| formula | space group | method | result |
|---|---|---|---|
| LaNi<sub>2</sub>Zn | R-3m | DFT (r2SCAN) | lanthanum electric field gradient (V<sub>zz</sub>) -7.59 ×10²¹ V/m²; asymmetry parameter of the electric field gradient at La 0.00; absolute value of the nuclear quadrupole coupling constant of lanthanum 37.8 MHz; maximum lanthanum nuclear quadrupole resonance (NQR) frequency 8.10 MHz; nickel electric field gradient (V<sub>zz</sub>) 5.80 ×10²¹ V/m²; asymmetry parameter of the electric field gradient at Ni 0.00 |
| Ti<sub>5</sub>TaFe<sub>4</sub> | P4/mmm | DFT (r2SCAN) | minimum titanium–iron bond distance d<sub>min</sub> 2.54 Å; minimum titanium–tantalum bond distance d<sub>min</sub> 2.88 Å |
| Sc<sub>4</sub>Pd<sub>5</sub>Pt<sub>4</sub> | I4/m | DFT (r2SCAN) | scandium electric field gradient (V<sub>zz</sub>) -1.78 ×10²¹ V/m²; asymmetry parameter of the electric field gradient at Sc 0.26; absolute value of the nuclear quadrupole coupling constant of scandium 9.45 MHz; maximum scandium nuclear quadrupole resonance (NQR) frequency 2.01 MHz |
| K<sub>4</sub>Zn<sub>3</sub>SnF<sub>12</sub> | Im-3m | DFT (r2SCAN) | electron effective mass m<sub>n</sub>* (density of states) 3.7 m_e; effective density of states at the conduction band edge at 300 K 1.8e+20 cm⁻³; energy distance from the lowest conduction band to the next 0.71 eV; hole effective mass m<sub>h</sub>* 1.1 m_e; m<sub>h</sub>* (DOS) 1.1 m_e; valence-band effective DOS at 300 K 2.9e+19 cm⁻³ |